Task: estimate the DFT-r2SCAN result for the neutral S vacancy (3-fold site) in Cs2CaCd2S4 [C2/m] (supercell of 36 atoms).
Answer: average outward relaxation of the first-neighbor shell around the defect -0.327 Å and max. displacement of host atoms 0.467 Å

Task: estimate the DFT (LDA) result for a Co-on-vanadium substitution in VSe [Cmcm] (1-in-16 replacement) (remark: doubtful).
Answer: total spin magnetic moment of the cell 0.116 μ_B and largest local magnetic moment (spin contribution) 2.100 μ_B

Q: What does DFT-r2SCAN give for a Li-on-Mg substitution in MgCuIn4 [I4/mcm] (1-in-4 replacement) (remark: doubtful)?
A: The density of states N(E) averaged over approximately E_F ± 0.4 eV is 0.295 states/eV per atom.

Q: What does vdW-DF-C09 give for La2Fe2GeSi [P4mm]?
A: The density of states N(E) averaged over approximately E_F ± 0.4 eV is 0.917 states/eV per atom.

Task: estimate the DFT-r2SCAN result for a (001)-oriented PdAg2 surface [Pnma] (slab thickness = 18.1 Å).
Answer: density of states N(E) averaged over approximately E_F ± 0.2 eV 0.304 states/eV per atom

Q: What does DFT-HSE06 give for the neutral S vacancy (site 3 of 4) in Pb3SnS4 [Pm] (supercell of 32 atoms)?
A: The theoretical energy gap between occupied and unoccupied states is 0.153 eV.

Q: What does r²SCAN-L give for the (100) surface of PdTe5 [P2/m] (20.3 Å film)?
A: The E_vac − E_F is 4.85 eV.

Q: What does DFT (LDA) give for a (100)-oriented NiSn2 surface [Pnma] (slab thickness = 10.1 Å)?
A: The density of states N(E) averaged over approximately E_F ± 0.2 eV is 0.644 states/eV per atom.

Task: estimate the DFT-PBEsol result for ZrAuNi4 [F-43m] (remark: doubtful: the average over energy may be far from the value at the Fermi level itself, and can even change the other way).
Answer: density of states N(E) averaged over approximately E_F ± 0.4 eV 0.751 states/eV per atom

Task: estimate the DFT (LDA) result for a neutral Ca vacancy in SrCa2Au [P4/mmm] (32-atom cell, from the pure elements) (remark: doubtful: it includes the strain energy of another functional's geometry).
Answer: formation energy E_f 1.53 eV

Task: estimate the r²SCAN+SOC result for a (10-10)-oriented Ti3Mo3Al2 surface [R32] (slab thickness = 10.2 Å).
Answer: E_vac − E_F 3.95 eV

Q: What does HISS give for a (100)-oriented Ca2Cu3O5 surface [Cmmm] (slab thickness = 5.8 Å)?
A: The density of states N(E) averaged over approximately E_F ± 0.2 eV is 0.181 states/eV per atom.